Computed values

Q: What does r2SCAN-L give for monoclinic C2N2NbVZr2 (space group P2/m) (2/2 SL) (remark: doubtful: it includes the strain energy of another functional's geometry)?
A: The enthalpy of formation is -1.1 eV/atom.

Q: What does rMS-RPBEl give for orthorhombic Pt2CuAl3 intermetallic (space group Cmmm) (remark: doubtful: it includes the strain energy of another functional's geometry)?
A: The enthalpy of formation is -0.8 eV/atom.

Q: What does RPA@r2SCAN give for trigonal ClCuINa (space group P3m1)?
A: The enthalpy of formation is -1.2 eV/atom.

Q: What does vdW-DF-C09 give for LaCuHgAu (space group Amm2) (1 + 1 superlattice) (remark: doubtful: it includes the strain energy of another functional's geometry)?
A: The enthalpy of formation is -0.4 eV/atom.